{"formula": "rhombohedral ZnTlGaO4", "sg": "R3m", "xc": "DFT-PBE", "shear modulus (Hill average) [GPa]": 45.23, "Young's modulus (Hill average) [GPa]": 122.5, "elastic constant C11 [GPa]": 195.3, "elastic constant C12 [GPa]": 109.2, "elastic constant C13 [GPa]": 108.7}
{"formula": "tetragonal MoSiAs", "sg": "P4/nmm", "xc": "PET-OMAD-S (machine-learned potential)", "shear modulus (Hill average) [GPa]": 67.16, "Young's modulus (Hill average) [GPa]": 176.9, "elastic constant C11 [GPa]": 198.4, "elastic constant C12 [GPa]": 150.8, "elastic constant C13 [GPa]": 119.9, "elastic constant C33 [GPa]": 277.7}
{"formula": "InGaS2", "sg": "Pmn21", "xc": "PET-OMAD-S (machine-learned potential)", "shear modulus (Hill average) [GPa]": 22.44, "Young's modulus (Hill average) [GPa]": 54.55, "Poisson's ratio (Hill average)": 0.215, "longitudinal speed of sound in a polycrystal [km/s]": 3.586, "transverse speed of sound in a polycrystal [km/s]": 2.160, "elastic Debye temperature [K]": 255.9}
{"formula": "tetragonal K2RuMoO6", "sg": "P4/mmm", "xc": "PET-OMat-S (machine-learned potential)", "shear modulus (Hill average) [GPa]": 100.2, "Young's modulus (Hill average) [GPa]": 248.2, "elastic constant C11 [GPa]": 313.9, "elastic constant C12 [GPa]": 97.72, "elastic constant C13 [GPa]": 69.15, "elastic constant C33 [GPa]": 326.6}
{"formula": "wurtzite SiGe", "xc": "DFT-r2SCAN", "shear modulus (Hill average) [GPa]": 62.76, "Young's modulus (Hill average) [GPa]": 151.1, "energy relative to the P-3m1 structure [meV/atom]": 10.75, "Poisson's ratio (Hill average)": 0.203, "Vickers hardness (empirical estimate) [GPa]": 9.477}
{"formula": "tetragonal Sc3AlN4", "sg": "I4/mmm", "xc": "DFT-PBE", "shear modulus (Hill average) [GPa]": 154.3, "Young's modulus (Hill average) [GPa]": 370.0, "elastic constant C11 [GPa]": 366.6, "elastic constant C12 [GPa]": 110.0, "elastic constant C13 [GPa]": 124.5}
{"formula": "2H-SiC", "case": "wurtzite starting geometry", "experiment": "SiC (α, P63mc): shear modulus 200 GPa, Young's modulus 466 GPa (ceramic, sintered, Hexoloy)", "xc": "MEAM (force field)", "shear modulus (Hill average) [GPa]": 145.4, "Young's modulus (Hill average) [GPa]": 360.2, "elastic constant C11 [GPa]": 471.5, "elastic constant C12 [GPa]": 219.8, "elastic constant C13 [GPa]": 2.09, "elastic constant C33 [GPa]": 672.7}
{"formula": "trigonal BAlAsBi", "sg": "P3m1", "xc": "PBE+D4", "shear modulus (Hill average) [GPa]": 48.44, "Young's modulus (Hill average) [GPa]": 118.7, "elastic constant C11 [GPa]": 147.3, "elastic constant C12 [GPa]": 39.39, "elastic constant C13 [GPa]": 23.36}
{"formula": "orthorhombic Sn3SSe2", "sg": "Immm", "xc": "PET-MAD-S 1.6 (machine-learned potential)", "shear modulus (Hill average) [GPa]": 15.89, "Young's modulus (Hill average) [GPa]": 43.20, "Poisson's ratio (Hill average)": 0.359, "longitudinal speed of sound in a polycrystal [km/s]": 3.566, "transverse speed of sound in a polycrystal [km/s]": 1.670, "elastic Debye temperature [K]": 187.7}
{"formula": "hexagonal SrZrZn6Ge3", "sg": "P-6", "xc": "PET-MAD-S 1.6 (machine-learned potential)", "shear modulus (Hill average) [GPa]": 44.42, "Young's modulus (Hill average) [GPa]": 112.8, "elastic constant C11 [GPa]": 154.2, "elastic constant C12 [GPa]": 55.16, "elastic constant C13 [GPa]": 50.08, "elastic constant C33 [GPa]": 120.4}
{"formula": "trigonal HfWCrC3", "sg": "P3m1", "xc": "PET-OMat-S (machine-learned potential)", "shear modulus (Hill average) [GPa]": 161.5, "Young's modulus (Hill average) [GPa]": 402.3, "elastic constant C11 [GPa]": 473.5, "elastic constant C12 [GPa]": 169.7, "elastic constant C13 [GPa]": 169.0, "elastic constant C33 [GPa]": 411.5}
{"formula": "B3 AgBr", "experiment": "AgBr (Fm-3m): shear modulus 8.8 GPa, Young's modulus 24.7 GPa, Poisson's ratio 0.399, longitudinal speed of sound 3.06 km/s (low temperature, LA phonon velocity near zone centre)", "xc": "r2SCAN+D3(BJ)+SOC", "shear modulus (Hill average) [GPa]": 1.37, "Young's modulus (Hill average) [GPa]": 4.06, "energy relative to the rocksalt structure [meV/atom]": 64.94, "Poisson's ratio (Hill average)": 0.480, "longitudinal speed of sound in a polycrystal [km/s]": 2.638, "transverse speed of sound in a polycrystal [km/s]": 0.512}